Crystal & System & Functional & Remark & Result \\
\hline
Ti at an Zr site in a-Cu50Zr50 & mean of the per-site values & PBEsol on r²SCAN geometries & not checked against measurements; a learned potential made the glass; only 1 site gave a value; sites were chosen for an easy hop of the host's atom & binding energy to a neighbouring Zr vacancy (positive if they attract) -0.28 eV \\
Ti at an Zr site in a-Ru50Zr50 & mean of the per-site values & PBEsol on r²SCAN geometries & not checked against measurements; a learned potential made the glass; only 1 site gave a value; sites were chosen for an easy hop of the host's atom & binding energy to a neighbouring Zr vacancy (positive if they attract) -0.16 eV; barrier to hop into a neighbouring Zr vacancy 0.34 eV \\
Rh on Zr's site in amorphous Zr41Si11N48 & mean over sites & r²SCAN & not checked against measurements; a learned potential made the glass; some hops don't start from their lowest state; only 2 sites gave a value; sites were chosen for an easy hop of the host's atom & binding energy to a neighbouring Zr vacancy (positive if they attract) -1.23 eV; activation energy of the vacancy hop relative to Zr's own (barrier difference less binding) 0.19 eV \\